DFT results

initially bare amorphous InGaZnO4 surface at an adsorbed HBr coverage of 3.4 nm⁻², cell area 1.16 nm² | r²SCAN+rVV10 (remark: a rebuilt layer, which a real surface needn't reach; one patch of a glass that a learned potential made) | E_HOMO of the slab's top half (vs. vacuum level) -7.06 eV | LUMO energy of the top half of the slab with respect to the vacuum level -4.89 eV
initially clean rutile TiO2(110) with 0.9 adsorbed HF molecules per nm², cell area 1.15 nm² | HSE06//r²SCAN+rVV10 (remark: sensitive to the slab's thickness) | E_HOMO of the slab's top half (vs. vacuum level) -8.68 eV | LUMO energy of the top half of the slab with respect to the vacuum level -4.83 eV
bixbyite In2O3(111) with 3.4 bridging OH nm⁻², after Br substitution of 0.6 OH nm⁻², cell area 1.78 nm² | r²SCAN+rVV10 | E_HOMO of the slab's top half (vs. vacuum level) -6.13 eV | LUMO energy of the top half of the slab with respect to the vacuum level -4.34 eV
H-capped Si(100)-(2×1) dimer surface, one H per dimer atom, after F substitution of 5.1 H per square nanometre, cell area 1.18 nm² | r²SCAN+rVV10 (remark: this method missed its lab check on level shifts) | E_HOMO of the slab's top half (vs. vacuum level) -6.32 eV | LUMO energy of the top half of the slab with respect to the vacuum level -5.05 eV
hydroxylated monoclinic HfO2(-111), with 2.3 terminal OH and 2.3 bridging OH per nm², after replacing 0.8 OH per nm² by Br, 1.31 nm² cell | r²SCAN+rVV10 | E_HOMO of the slab's top half (vs. vacuum level) -6.53 eV | LUMO energy of the top half of the slab with respect to the vacuum level -1.97 eV
otherwise bare (10-10) surface of β-Si3N4 with 9.1 Cl adatoms per nm², cell area 1.32 nm² | r²SCAN+rVV10 (remark: a rebuilt layer, which a real surface needn't reach) | E_HOMO of the slab's top half (vs. vacuum level) -5.60 eV | LUMO energy of the top half of the slab with respect to the vacuum level -2.67 eV
initially pristine α-Al2O3(0001) after substitution of 2 F for each of 7.3 O atoms per nm², cell area 1.37 nm² | HSE06//r²SCAN+rVV10 (remark: a rebuilt layer, which a real surface needn't reach) | E_HOMO of the slab's top half (vs. vacuum level) -10.00 eV | LUMO energy of the top half of the slab with respect to the vacuum level -2.36 eV
initially bare InP(110), after adsorbing 6.1 HBr per nm², 1.47 nm² cell | r²SCAN+rVV10 (remark: a rebuilt layer, which a real surface needn't reach; this method missed its lab check on level shifts) | E_HOMO of the slab's top half (vs. vacuum level) -7.23 eV | LUMO energy of the top half of the slab with respect to the vacuum level -5.41 eV
hydroxylated wurtzite ZnO(0001) with 5.6 bridging OH per nm², after replacing 0.9 OH per nm² by F, cell area 1.08 nm² | r²SCAN+rVV10 (remark: the polar slab has an unscreened field) | E_HOMO of the slab's top half (vs. vacuum level) -4.67 eV | LUMO energy of the top half of the slab with respect to the vacuum level -3.06 eV
AlN(10-10), with one F on each top Al and one H on each top N, after adsorbing 6.5 HF per nm², cell area 0.93 nm² | HSE06//r²SCAN+rVV10 (remark: a rebuilt layer, which a real surface needn't reach) | E_HOMO of the slab's top half (vs. vacuum level) -7.76 eV | LUMO energy of the top half of the slab with respect to the vacuum level -2.41 eV
Si0.5Ge0.5(100), with OH on each dimer's Si and H on its Ge, on alternate sides of the row, after replacing 2.4 OH per nm² by F, cell area 1.23 nm² | r²SCAN+rVV10 (remark: one random arrangement of the alloy; this method missed its lab check on level shifts) | E_HOMO of the slab's top half (vs. vacuum level) -5.39 eV | LUMO energy of the top half of the slab with respect to the vacuum level -4.06 eV
rearranged form of α-cristobalite SiO2(101) with NH2, after replacing 4.9 NH2 per nm² by Cl, cell area 1.63 nm² | r²SCAN+rVV10 (remark: the surface is metastable, as it has a lower form) | E_HOMO of the slab's top half (vs. vacuum level) -8.56 eV | LUMO energy of the top half of the slab with respect to the vacuum level -1.80 eV
surface-fluorinated rutile SnO2(110) with F in terminal (4.7 nm⁻²) and bridging (4.7 nm⁻²) sites, plus 2 F in place of each of 2.3 O atoms per nm², cell area 1.29 nm² | HSE06//r²SCAN+rVV10 (remark: a rebuilt layer, which a real surface needn't reach; sensitive to the slab's thickness) | E_HOMO of the slab's top half (vs. vacuum level) -10.91 eV | LUMO energy of the top half of the slab with respect to the vacuum level -8.02 eV
reconstruction of the clean β-phase Ga2O3 (010) face, after HBr adsorption (5.1 molecules nm⁻²), cell area 1.37 nm² | HSE06//r²SCAN+rVV10 (remark: a rebuilt layer, which a real surface needn't reach) | E_HOMO of the slab's top half (vs. vacuum level) -7.84 eV | LUMO energy of the top half of the slab with respect to the vacuum level -3.54 eV
GaN(10-10) slab, initially bare, with F surface coverage of 6.1 atoms per square nanometre, cell area 0.99 nm² | HSE06//r²SCAN+rVV10 (remark: a rebuilt layer, which a real surface needn't reach) | E_HOMO of the slab's top half (vs. vacuum level) -7.96 eV | LUMO energy of the top half of the slab with respect to the vacuum level -4.70 eV
4H-SiC(0001), with one H on each top Si atom, after adsorbing 3.1 HCl per nm², cell area 0.98 nm² | HSE06//r²SCAN+rVV10 (remark: a rebuilt layer, which a real surface needn't reach; on the hexagonally stacked one of this polytype's two terraces; r2SCAN+rVV10 missed its lab check on level shifts) | E_HOMO of the slab's top half (vs. vacuum level) -7.28 eV | LUMO energy of the top half of the slab with respect to the vacuum level -3.56 eV